Calculated properties

wurtzite aluminum nitride in No. 186, calcium–sulfur defect pair (CaAl–SN), charge +1, spin 1/2, about Cs symmetry, nucleus: N with 3 Al at 1.83 to 1.85 Å and 1 Ca at 2.16 Å, 3.78 Å from the atom with the most spin, mean of 2 alike by DD-PBE0 on HSE06 geometries → isotropic part of the nitrogen-14 hyperfine tensor 0.68 MHz, ¹⁴N dipolar HFCC A<sub>dip</sub> (A∥ = A<sub>iso</sub> + 2A_dip) 1.18 MHz, ¹⁴N nuclear quadrupole coupling constant -1.16 MHz, spin density integrated over the atom's Voronoi cell 0.022 electrons